DFT results

Compound; System; Method; Remark; C_Q(¹¹⁵In) [MHz]
low-density non-crystalline InGaZnO₄ (mass density 5.53 g/cm³); "In atom (bonded to 5 O; 3.07 Å from the defect) at an O vacancy holding one H (charge -1; as H on metal; the missing O was bonded to 3 In and 1 Ga; nearest metals Ga at 2.0 Å, In at 2.2 Å, In at 2.3 Å, In at 2.7 Å and In at 3.0 Å)"; HSE06 on r2SCAN geometries; "such values missed their lab check, which had only other elements; a learned potential made the glass; metals trap two of the electrons, and in HSE06 such forms are almost never as stable as charge +1"; -311